formula	space group	case	functional	remark	defect formation enthalpy ΔH_f [eV]
Mg5Ni	#189	neutral Mg-site vacancy (VMg) (next to 10 Mg and 2 Ni), 36-atom supercell, Ni-rich conditions	SCAN	doubtful: it includes the strain energy of another functional's geometry	0.63
Ca2MgAu4Ga3	#115	neutral Au-site vacancy (VAu) (site 3 of 3), 30-atom supercell, referenced to the pure elements	PET-OMat-S (machine-learned potential)	-	1.66
YSnSe2O	P4/nmm	neutral Se vacancy (4-fold site), 30-atom cell, from the pure elements	PET-OMat-S (machine-learned potential)	doubtful: it includes the strain energy of another functional's geometry	0.98
MgSc2MoO6	#146	neutral interstitial O (O_i), 40-atom supercell, referenced to the pure elements	r2SCAN meta-GGA	-	-1.29
Ti3SnH	#221	neutral H-site vacancy (VH), 35-atom supercell, referenced to the pure elements	r2SCAN+SOC	doubtful: it includes the strain energy of another functional's geometry	1.01
Ti2Pt3Pd3	P63/mmc	neutral Pt-on-Pd antisite, 48-atom cell, from the pure elements	PET-MAD-S 1.6 (machine-learned potential)	-	-0.29
Sn3GeSSe7	#156	neutral Sn-site vacancy (VSn) (site 1 of 3), 48-atom supercell, referenced to the pure elements	HSE06+D3(BJ)	doubtful: it includes the strain energy of another functional's geometry	3.15
ZrTi2Al5	#12	neutral Al-site vacancy (VAl) (next to 6 Al, 4 Ti and 2 Zr), 32-atom supercell, referenced to the pure elements	r2SCAN+SOC	doubtful: it includes the strain energy of another functional's geometry	2.72
Sr3PdGa3	#2	neutral H interstitial (H_i), 28-atom supercell, referenced to the pure elements	DFT (PBEsol)	-	-0.41
CsMnCl3	Pm-3m	neutral Cl-on-Mn antisite, 30-atom cell, from the pure elements	DFT-LDA	doubtful: it includes the strain energy of another functional's geometry	2.00
HfZrSn	#62	neutral Hf-on-Sn antisite (HfSn), 24-atom supercell, referenced to the pure elements	DFT (PBEsol)	-	1.80
LaY2In6	P6/mmm	neutral Y-on-In antisite, 27-atom cell, from the pure elements	mBEEF	doubtful: it includes the strain energy of another functional's geometry	0.72
ZrTi2NiSi4	#6	neutral Zr-site vacancy (VZr), 32-atom supercell, referenced to the pure elements	r2SCAN+rVV10	-	3.28
Cd4Zn2S5Se	P3m1	neutral Cd vacancy (site 2 of 4), 36-atom cell, from the pure elements	r2SCAN meta-GGA	-	4.18
Mg2HfIn	P4/mmm	neutral In-on-Mg antisite, 32-atom cell, from the pure elements	r2SCAN meta-GGA	-	-0.50
TlCuSe	#129	neutral Tl-site vacancy (VTl), 24-atom supercell, referenced to the pure elements	MACE-MPA-0 (machine-learned potential)	doubtful: it includes the strain energy of another functional's geometry	0.20